Relaxed structures from a DFT study of As on In's site at the P core of the 30° Shockley partial in InP (F-43m)

They can include metastable forms and reference structures, such as a clean host or a free molecule. Learned potentials proposed many of the starting structures, and made any amorphous part.

The defect in the dipole's cell (AsIn287P288), relaxed in r2SCAN:
576
Lattice="22.3452 -20.4671 0.9988 21.172 20.4671 -0.9253 0 0 16.707" pbc="T T T"
P 13.005 9.765 -0.415
In 27.554 7.22 -0.253
In 15.431 10.621 -0.28
In 29.909 10.649 -0.331
P 15.463 13.183 -0.251
P 17.897 6.385 -0.237
P 25.148 6.373 -0.196
In 20.317 7.226 -0.198
P 20.285 9.781 -0.208
P 27.515 9.776 -0.249
In 22.699 10.628 -0.199
P 22.697 13.184 -0.154
In 17.887 14.039 -0.169
In 25.103 14.036 -0.184
P 17.96 16.597 -0.071
P 25.124 16.59 -0.089
In 20.383 17.469 -0.044
In 13.469 -2.987 0.211
In 28 -2.985 0.226
P 32.976 -3.748 0.364
In 11.166 -6.544 0.499
In 32.95 -6.329 0.478
P 11.182 -4.029 0.533
P 8.732 -7.277 0.639
In 6.338 -2.996 0.775
In 35.415 -2.929 0.85
P 6.366 -0.44 0.954
In 4.04 0.469 1.028
P 42.956 -0.439 1.114
In 40.563 0.427 1.175
P 35.619 -0.396 1.284
P 4.405 3.003 1.256
In 6.862 3.822 1.312
P 6.926 6.379 1.418
In 35.926 3.891 1.523
P 35.969 6.444 1.563
In 9.378 7.159 1.583
P 11.887 2.921 1.725
P 33.522 3.13 1.691
In 31.148 7.29 1.708
P 31.131 9.837 1.74
In 11.796 10.659 1.653
In 14.3 3.823 1.837
P 14.244 6.376 1.753
P 28.766 6.386 1.83
In 16.67 7.224 1.842
P 16.653 9.782 1.819
In 26.308 10.618 1.847
P 9.879 -0.68 1.851
P 19.183 2.972 1.942
In 28.831 3.825 1.887
P 21.523 6.37 1.898
In 23.936 7.216 1.892
P 23.9 9.772 1.886
In 19.073 10.631 1.88
P 19.089 13.188 1.923
P 26.293 13.171 1.891
In 21.503 14.043 1.944
P 31.267 -0.457 1.975
P 26.432 2.966 1.952
In 21.599 3.815 1.96
P 21.558 16.601 2.043
In 23.967 17.469 2.021
P 16.854 -0.422 2.076
P 24.178 -0.446 2.094
In 12.159 0.404 2.066
In 19.283 0.42 2.076
In 26.58 0.411 2.063
P 21.928 -3.838 2.245
P 19.526 -17.479 2.304
In 21.933 -16.618 2.257
P 22.005 -14.059 2.339
In 24.422 -13.212 2.343
P 19.583 -7.234 2.347
In 21.996 -6.393 2.329
P 14.662 -3.791 2.342
P 29.235 -3.848 2.347
In 17.073 -2.971 2.26
In 24.344 -2.997 2.256
In 33.509 0.662 2.333
In 17.198 -13.185 2.401
P 24.446 -10.653 2.368
P 17.199 -10.629 2.427
In 19.609 -9.79 2.373
In 26.868 -9.812 2.411
P 26.859 -7.253 2.376
In 14.73 -6.363 2.423
In 31.654 -2.955 2.388
P 31.736 -10.722 2.544
In 29.283 -6.406 2.451
In 12.374 -9.81 2.574
P 12.35 -7.258 2.619
P 34.163 -7.231 2.593
In 9.943 -3.142 2.574
In 7.52 -6.451 2.74
In 36.596 -6.404 2.825
P 7.533 -3.907 2.813
P 36.656 -3.844 2.92
In 7.768 0.418 2.925
In 39.102 -3.008 3.023
P 2.953 -0.438 3.134
P 39.368 -0.459 3.246
In 0.569 0.437 3.18
In 36.978 0.377 3.355
P 8.114 2.931 3.403
P 37.096 2.963 3.576
In 10.573 3.718 3.749
P 10.585 6.3 3.72
In 34.774 7.275 3.67
In 32.382 3.988 3.808
P 32.346 6.518 3.8
In 13 7.208 3.824
P 13.007 9.781 3.765
In 29.925 10.653 3.843
P 17.89 6.375 3.943
In 27.558 7.232 3.92
P 27.523 9.788 3.926
In 15.431 10.634 3.897
P 15.454 13.197 3.928
P 15.529 2.969 3.955
P 30.039 2.965 3.962
In 17.955 3.82 4.014
In 25.221 3.817 4.032
P 25.153 6.374 3.977
In 20.311 7.221 3.981
P 20.286 9.778 3.969
In 22.7 10.63 3.978
P 22.709 13.189 4.022
In 17.878 14.041 4.013
In 25.118 14.046 3.993
In 30.127 0.384 4.102
P 22.817 2.966 4.053
P 17.939 16.599 4.12
P 25.174 16.607 4.084
In 20.358 17.465 4.14
P 27.738 -0.459 4.186
P 20.549 -0.436 4.151
In 15.652 0.421 4.184
In 22.954 0.413 4.158
P 23.127 -17.472 4.345
In 25.548 -16.611 4.35
P 18.299 -3.831 4.342
In 20.706 -2.986 4.318
P 13.22 -0.432 4.295
In 18.314 -16.623 4.402
P 25.631 -14.054 4.437
In 20.796 -13.207 4.432
P 23.209 -7.245 4.425
In 18.369 -6.386 4.431
P 25.566 -3.852 4.364
In 27.987 -3.002 4.409
P 18.386 -14.058 4.478
In 28.059 -13.215 4.499
P 28.095 -10.653 4.511
P 20.812 -10.646 4.46
In 15.994 -9.779 4.52
In 23.228 -9.802 4.453
P 15.96 -7.222 4.496
In 25.63 -6.407 4.453
P 32.99 -3.736 4.538
In 13.469 -2.978 4.456
P 13.6 -10.647 4.63
In 30.528 -9.817 4.613
P 30.538 -7.24 4.556
In 11.116 -6.378 4.7
In 32.954 -6.32 4.651
P 8.73 -7.263 4.816
P 11.071 -3.796 4.751
In 6.417 -3.013 4.941
In 35.455 -2.971 5.02
P 6.68 -0.451 5.082
In 33.594 0.655 5.132
In 4.254 0.43 5.179
P 42.872 -0.442 5.312
In 40.485 0.431 5.382
P 4.434 2.985 5.426
P 35.839 -0.472 5.487
In 6.872 3.821 5.481
P 6.931 6.381 5.59
In 35.951 3.902 5.682
P 35.976 6.453 5.749
In 9.365 7.202 5.778
In 11.797 10.672 5.832
P 11.842 2.883 5.915
P 33.565 3.107 5.866
P 14.233 6.359 5.934
In 31.141 7.297 5.907
P 31.128 9.84 5.924
In 14.275 3.796 6.015
In 28.819 3.828 6.028
P 28.76 6.388 6.002
In 16.661 7.217 6.018
P 16.65 9.777 5.993
In 26.312 10.62 6.023
P 19.198 2.976 6.109
P 26.423 2.965 6.123
In 21.61 3.822 6.133
P 21.532 6.376 6.073
In 23.944 7.22 6.065
P 23.904 9.775 6.062
In 19.073 10.626 6.055
P 19.092 13.185 6.095
P 26.298 13.174 6.072
In 21.506 14.043 6.116
P 16.972 -0.437 6.224
P 31.471 -0.386 6.178
In 19.367 0.425 6.232
P 21.567 16.602 6.208
In 23.976 17.475 6.182
P 24.146 -0.449 6.267
In 26.539 0.41 6.254
In 21.919 -16.613 6.437
P 21.918 -3.838 6.421
In 17.101 -2.987 6.429
In 24.334 -2.998 6.433
P 19.509 -17.476 6.482
P 22.001 -14.054 6.516
In 24.417 -13.2 6.522
P 24.449 -10.642 6.545
P 19.575 -7.231 6.526
In 21.99 -6.393 6.506
P 14.709 -3.852 6.513
P 29.262 -3.827 6.52
In 12.103 0.393 6.516
In 17.203 -13.175 6.577
P 17.195 -10.617 6.609
In 19.607 -9.787 6.551
In 26.873 -9.803 6.592
P 26.869 -7.242 6.553
In 14.757 -6.407 6.6
In 29.297 -6.392 6.627
In 31.683 -2.912 6.564
P 31.732 -10.692 6.729
In 12.376 -9.827 6.718
P 12.364 -7.281 6.725
P 34.161 -7.222 6.771
In 7.527 -6.455 6.925
In 36.594 -6.402 7.016
P 7.525 -3.908 7.027
In 9.923 -3.104 6.96
P 36.644 -3.845 7.129
In 39.081 -2.992 7.213
P 2.987 -0.43 7.232
In 0.595 0.438 7.302
In 7.676 0.442 7.28
P 39.305 -0.439 7.472
In 36.914 0.456 7.61
P 8.09 2.963 7.593
P 9.94 -0.623 7.76
P 37.097 3.012 7.766
In 10.562 3.742 7.931
P 10.581 6.318 7.899
In 34.761 7.29 7.852
P 13.008 9.789 7.941
In 32.367 3.907 7.957
P 32.354 6.462 7.969
In 13 7.218 7.999
In 29.911 10.646 8.024
P 15.568 2.98 8.117
P 30.002 3 8.128
P 17.903 6.391 8.116
In 27.556 7.221 8.1
P 20.289 9.785 8.146
P 27.517 9.777 8.105
In 15.436 10.633 8.074
P 15.466 13.193 8.104
In 30.178 0.451 8.206
P 22.825 2.968 8.23
In 17.983 3.84 8.181
In 25.23 3.82 8.211
P 25.15 6.375 8.156
In 20.323 7.231 8.156
In 22.703 10.63 8.155
P 22.701 13.186 8.2
In 17.89 14.044 8.185
In 25.107 14.036 8.171
P 20.561 -0.434 8.345
P 27.784 -0.44 8.33
In 15.87 0.446 8.329
In 22.961 0.414 8.35
P 17.96 16.601 8.283
P 25.13 16.591 8.261
In 20.383 17.471 8.312
P 13.535 -0.483 8.445
P 23.133 -17.472 8.512
In 25.556 -16.614 8.514
P 18.298 -3.832 8.532
P 25.576 -3.84 8.535
In 20.707 -2.985 8.501
In 18.326 -16.611 8.587
P 25.632 -14.057 8.606
In 20.799 -13.201 8.612
P 20.817 -10.642 8.635
In 23.232 -9.796 8.631
P 23.214 -7.239 8.599
In 18.363 -6.388 8.616
In 25.634 -6.397 8.627
In 13.55 -3.036 8.63
In 27.998 -2.986 8.576
P 18.39 -14.049 8.655
In 28.062 -13.224 8.675
P 28.094 -10.66 8.691
In 15.981 -9.78 8.709
P 15.95 -7.22 8.703
P 30.533 -7.241 8.741
P 32.975 -3.746 8.719
P 13.574 -10.619 8.819
In 30.523 -9.816 8.804
In 32.95 -6.326 8.833
In 11.178 -6.56 8.86
P 11.23 -4.044 8.889
P 8.739 -7.279 8.993
In 6.348 -3.011 9.123
In 35.414 -2.928 9.204
P 6.398 -0.448 9.278
In 4.061 0.466 9.38
P 42.954 -0.438 9.477
In 40.561 0.429 9.533
P 35.617 -0.395 9.638
P 4.41 3.002 9.612
In 6.865 3.826 9.674
P 6.926 6.381 9.782
In 35.926 3.891 9.878
P 35.969 6.443 9.921
P 9.998 -0.622 10.008
P 33.522 3.13 10.046
In 9.37 7.177 9.977
In 11.797 10.664 10.014
P 11.919 2.927 10.05
P 14.256 6.39 10.103
In 31.15 7.297 10.064
P 31.134 9.845 10.098
In 14.328 3.838 10.174
In 28.833 3.829 10.241
P 28.768 6.391 10.184
In 16.681 7.236 10.193
In 23.949 7.229 10.245
P 16.659 9.792 10.172
P 23.911 9.785 10.241
In 19.079 10.638 10.233
In 26.32 10.633 10.201
P 26.312 13.189 10.244
P 31.263 -0.456 10.329
P 19.209 2.983 10.284
P 26.435 2.969 10.305
In 21.619 3.831 10.308
P 21.537 6.384 10.251
P 19.093 13.195 10.277
In 21.508 14.048 10.298
P 17.014 -0.43 10.445
P 24.182 -0.441 10.444
In 19.4 0.435 10.439
In 26.583 0.414 10.414
P 21.565 16.605 10.395
In 23.976 17.471 10.375
In 12.284 0.423 10.457
In 21.932 -16.616 10.613
P 21.932 -3.835 10.596
In 17.111 -2.982 10.627
In 24.346 -2.992 10.608
P 19.525 -17.477 10.658
P 22.004 -14.057 10.692
In 24.42 -13.209 10.699
P 24.444 -10.65 10.722
In 19.61 -9.79 10.726
P 19.584 -7.234 10.7
P 26.856 -7.25 10.73
In 21.997 -6.391 10.681
P 29.233 -3.845 10.7
In 31.652 -2.954 10.742
In 33.506 0.662 10.687
In 17.199 -13.185 10.756
P 17.2 -10.629 10.782
In 26.866 -9.809 10.768
In 14.746 -6.376 10.805
In 29.281 -6.403 10.807
P 14.705 -3.813 10.761
P 31.734 -10.709 10.916
In 12.374 -9.794 10.938
In 9.975 -3.082 10.876
P 12.352 -7.239 10.995
P 34.164 -7.227 10.95
In 7.54 -6.425 11.091
In 36.597 -6.401 11.181
P 7.57 -3.875 11.161
In 7.832 0.414 11.208
P 36.656 -3.842 11.275
In 39.102 -3.008 11.378
P 2.977 -0.438 11.488
In 0.587 0.436 11.534
P 39.365 -0.458 11.601
In 36.976 0.375 11.709
P 8.143 2.917 11.749
P 37.096 2.961 11.93
In 34.774 7.279 12.026
In 10.613 3.659 12.095
P 10.603 6.256 12.093
P 13.007 9.772 12.121
In 32.382 3.991 12.162
P 32.347 6.52 12.155
In 13.008 7.198 12.179
In 29.935 10.683 12.198
P 15.581 2.999 12.287
P 30.039 2.968 12.317
P 17.907 6.395 12.294
P 25.162 6.385 12.331
In 20.326 7.237 12.335
In 27.566 7.247 12.274
P 20.294 9.791 12.323
P 27.535 9.805 12.281
In 15.431 10.632 12.252
In 22.709 10.64 12.333
P 15.454 13.195 12.282
In 25.128 14.056 12.347
P 22.827 2.975 12.407
In 18 3.847 12.358
In 25.23 3.827 12.386
P 22.718 13.198 12.376
In 17.879 14.041 12.367
P 25.19 16.616 12.434
P 27.734 -0.455 12.542
P 20.593 -0.432 12.536
In 22.988 0.422 12.526
In 30.124 0.387 12.457
In 15.822 0.467 12.498
P 17.941 16.599 12.473
In 20.362 17.465 12.492
P 23.13 -17.472 12.698
In 25.552 -16.614 12.706
P 18.325 -3.836 12.711
P 25.565 -3.847 12.718
In 20.728 -2.984 12.68
P 13.403 -0.333 12.661
In 18.314 -16.624 12.756
P 18.387 -14.059 12.831
P 25.629 -14.056 12.791
In 20.795 -13.206 12.787
P 20.812 -10.646 12.814
In 23.227 -9.8 12.807
P 23.208 -7.242 12.779
In 18.381 -6.391 12.792
In 25.629 -6.403 12.807
In 27.986 -2.998 12.763
In 13.476 -2.917 12.827
In 28.056 -13.215 12.86
P 28.093 -10.653 12.868
In 16 -9.786 12.882
P 15.974 -7.231 12.87
P 30.535 -7.236 12.915
P 32.989 -3.735 12.892
P 13.602 -10.642 12.988
In 30.524 -9.811 12.98
In 32.953 -6.32 13.008
In 11.117 -6.288 13.057
P 11.055 -3.682 13.113
P 8.746 -7.227 13.173
In 6.433 -2.994 13.291
In 35.454 -2.971 13.375
P 6.754 -0.441 13.412
In 4.307 0.423 13.523
In 33.592 0.655 13.486
P 42.878 -0.442 13.66
In 40.489 0.43 13.734
P 35.836 -0.473 13.841
P 4.447 2.98 13.776
In 6.887 3.803 13.834
P 6.937 6.367 13.94
In 35.952 3.9 14.035
P 35.977 6.45 14.1
In 9.375 7.174 14.141
P 33.565 3.106 14.219
In 11.796 10.662 14.187
P 11.944 2.695 14.282
P 14.23 6.326 14.284
In 31.143 7.306 14.26
P 16.647 9.768 14.346
P 31.13 9.851 14.276
In 14.331 3.758 14.371
In 28.82 3.834 14.383
P 21.537 6.381 14.428
P 28.762 6.394 14.356
In 16.656 7.206 14.37
In 23.949 7.226 14.42
P 23.91 9.782 14.417
In 19.069 10.623 14.408
In 26.318 10.631 14.378
P 19.092 13.182 14.448
P 26.307 13.186 14.427
P 31.47 -0.385 14.532
P 19.206 2.982 14.467
P 26.424 2.97 14.48
In 21.618 3.827 14.488
In 21.507 14.044 14.469
In 23.982 17.477 14.533
P 16.997 -0.432 14.591
P 24.152 -0.445 14.643
As 11.988 0.268 14.582
In 19.388 0.433 14.606
In 26.544 0.415 14.617
P 21.571 16.602 14.559
P 19.51 -17.477 14.835
In 21.921 -16.615 14.791
P 21.928 -3.838 14.785
In 17.111 -2.984 14.784
In 24.342 -2.995 14.793
P 21.999 -14.056 14.869
In 17.206 -13.181 14.933
In 24.414 -13.2 14.875
P 24.446 -10.642 14.898
In 19.611 -9.789 14.908
In 26.87 -9.801 14.946
P 19.582 -7.233 14.887
P 26.867 -7.241 14.906
In 21.995 -6.393 14.864
P 14.71 -3.833 14.867
P 29.261 -3.823 14.874
In 31.682 -2.911 14.918
P 17.201 -10.625 14.967
In 14.755 -6.394 14.956
In 29.294 -6.387 14.982
P 31.735 -10.713 15.083
In 12.373 -9.803 15.065
P 12.357 -7.25 15.068
P 34.161 -7.23 15.125
In 7.534 -6.422 15.281
In 36.593 -6.406 15.37
P 7.53 -3.876 15.386
In 9.896 -2.954 15.355
P 36.644 -3.848 15.482
In 39.082 -2.994 15.566
P 3.002 -0.428 15.568
In 0.607 0.435 15.646
In 7.707 0.392 15.676
P 39.307 -0.441 15.822
P 8.085 2.934 15.942
In 36.915 0.455 15.962
P 37.098 3.011 16.119
P 10.595 6.227 16.228
In 34.761 7.29 16.199
P 9.963 -0.543 16.346
In 10.576 3.613 16.275
In 32.367 3.908 16.309
P 32.354 6.463 16.319
In 12.992 7.188 16.347
P 13.304 -0.376 16.55
P 15.568 2.981 16.493
P 30.002 3 16.481
In 17.984 3.835 16.541
In 15.738 0.438 16.612
In 30.181 0.452 16.562
P 22.819 2.967 16.59
In 25.226 3.818 16.567
P 20.541 -0.434 16.728
P 27.788 -0.439 16.689
In 22.946 0.414 16.719
P 23.137 -17.474 16.863
In 18.327 -16.614 16.941
In 25.56 -16.616 16.862
P 18.294 -3.827 16.892
P 25.579 -3.841 16.893
In 20.704 -2.986 16.859
P 18.391 -14.053 17.011
P 25.632 -14.059 16.955
In 20.799 -13.203 16.966
In 28.063 -13.229 17.021
P 28.094 -10.664 17.039
P 20.819 -10.644 16.991
In 23.233 -9.798 16.986
P 15.952 -7.221 17.049
P 23.217 -7.241 16.956
In 18.363 -6.384 16.971
In 25.636 -6.398 16.982
In 15.982 -9.781 17.06
In 30.524 -9.819 17.15
P 30.533 -7.243 17.09
P 13.574 -10.617 17.159
